Ba₃GaS₄Br [Pnma] by r2SCAN+rVV10 shifted to the HSE06 gap -> long-wavelength refractive index 2.16, optical dielectric constant 4.65, refractive index at a wavelength of 589 nm 2.23, double refraction at long wavelengths 0.050, Δn at 589 nm 0.054, Abbe coefficient 21